First-principles data

| Crystal | Space group | Method | Result |
|---|---|---|---|
| Cs2Cu3ZrF12 | R-3m | r2SCAN+U | electrons per atom (filled shells, Cs 5p) 6.0; band centre from the valence band top (filled shells, Cs 5p) -5.79 eV; electrons per atom (filled shells, Cu 3d) 9.1; band centre from the valence band top (filled shells, Cu 3d) -2.43 eV; electrons per atom (filled shells, Zr 4d) 1.5; band centre from the valence band top (filled shells, Zr 4d) -3.95 eV |
| Sr3Ir2Ga2 | Pbcm | DFT-r2SCAN | electrons per atom (filled shells, Ir 5d) 8.4; band centre from the Fermi level (filled shells, Ir 5d) -2.05 eV; electrons per atom (filled shells, Ga 4s) 1.5; band centre from the Fermi level (filled shells, Ga 4s) -6.39 eV; electrons per atom (filled shells, Ga 4p) 2.6; band centre from the Fermi level (filled shells, Ga 4p) -2.23 eV |
| Cu2MnGaTe4 | I-42m | r2SCAN+rVV10 | electrons per atom (filled shells, Cu 3d) 9.8; band centre from the Fermi level (filled shells, Cu 3d) -2.30 eV; electrons per atom (filled shells, Mn 3d) 5.4; band centre from the Fermi level (filled shells, Mn 3d) -3.23 eV; electrons per atom (filled shells, Ga 4s) 1.2; band centre from the Fermi level (filled shells, Ga 4s) -7.19 eV |
| Rb5SbO4Cl2 | Amm2 | r2SCAN+rVV10 | electrons per atom (filled shells, O 2p) 5.2; band centre from the valence band top (filled shells, O 2p) -1.00 eV; electrons per atom (filled shells, Cl 3p) 5.8; band centre from the valence band top (filled shells, Cl 3p) -1.02 eV |
| Ti2Cu4GaAl | P4/mmm | DFT-r2SCAN | electrons per atom (filled shells, Ti 3d) 3.1; band centre from the Fermi level (filled shells, Ti 3d) -2.38 eV; electrons per atom (filled shells, Cu 3d) 9.7; band centre from the Fermi level (filled shells, Cu 3d) -4.02 eV; electrons per atom (filled shells, Ga 4s) 1.2; band centre from the Fermi level (filled shells, Ga 4s) -7.78 eV |
| YCuGa | Pnma | DFT-r2SCAN | electrons per atom (filled shells, Y 4d) 2.1; band centre from the Fermi level (filled shells, Y 4d) -2.29 eV; electrons per atom (filled shells, Cu 3d) 9.7; band centre from the Fermi level (filled shells, Cu 3d) -3.21 eV; electrons per atom (filled shells, Ga 4s) 1.2; band centre from the Fermi level (filled shells, Ga 4s) -6.46 eV |
| Sr2ScVO6 | Fm-3m | DFT-r2SCAN | electrons per atom (filled shells, Sc 3d) 1.3; band centre from the valence band top (filled shells, Sc 3d) -2.87 eV; electrons per atom (filled shells, V 3d) 2.8; band centre from the valence band top (filled shells, V 3d) -3.91 eV; electrons per atom (filled shells, O 2p) 5.0; band centre from the valence band top (filled shells, O 2p) -2.26 eV |
| Ba3SrMo4O16 | P1 | DFT-r2SCAN | electrons per atom (filled shells, Ba 5p) 5.9; band centre from the valence band top (filled shells, Ba 5p) -9.62 eV; electrons per atom (filled shells, Mo 4d) 3.4; band centre from the valence band top (filled shells, Mo 4d) -3.35 eV; electrons per atom (filled shells, O 2p) 4.9; band centre from the valence band top (filled shells, O 2p) -1.66 eV |